DFT results

Pb3ZnSeTe3 (space group R3m) by PET-MAD-S 1.6 (machine-learned potential) => volume 39.5 Å³/atom
NbSnO4 (space group P2/c) by MACE-MPA-0 (machine-learned potential) => volume 13.2 Å³/atom
Ge3Si3N8 (space group Pm), under biaxial strain of +1.5% in the (001) plane by PBEsol => volume 11.6 Å³/atom
SiGeO4 (space group F-43m) by SevenNet-l3i5+D3(BJ) (machine-learned potential) => volume 19.0 Å³/atom